{"formula": "LaHfIn6", "sg": "P4/mmm", "xc": "r²SCAN", "imaginary part of the dielectric constant due to interband transitions at 0.5 eV": 108, "imaginary part of the dielectric constant due to interband transitions at 0.75 eV": 55, "imaginary part of the dielectric constant due to interband transitions at 1 eV": 30, "imaginary part of the dielectric constant due to interband transitions at 1.25 eV": 25, "imaginary part of the dielectric constant due to interband transitions at 1.5 eV": 33, "imaginary part of the dielectric constant due to interband transitions at 2 eV": 26}
{"formula": "CaAu7", "sg": "Fm-3m", "xc": "r²SCAN", "imaginary part of the dielectric constant due to interband transitions at 0.5 eV": 32, "imaginary part of the dielectric constant due to interband transitions at 0.75 eV": 56, "imaginary part of the dielectric constant due to interband transitions at 1 eV": 39, "imaginary part of the dielectric constant due to interband transitions at 1.25 eV": 23, "imaginary part of the dielectric constant due to interband transitions at 1.5 eV": 14, "imaginary part of the dielectric constant due to interband transitions at 2 eV": 9.5}
{"formula": "Y4ScAl2", "sg": "R-3m", "xc": "r²SCAN", "imaginary part of the dielectric constant due to interband transitions at 3 eV": 10, "imaginary part of the dielectric constant due to interband transitions at 5 eV": 5.2}
{"formula": "MgRh3Ir2", "sg": "C2/m", "xc": "r²SCAN", "imaginary part of the dielectric constant due to interband transitions at 3 eV": 16, "imaginary part of the dielectric constant due to interband transitions at 5 eV": 5.9}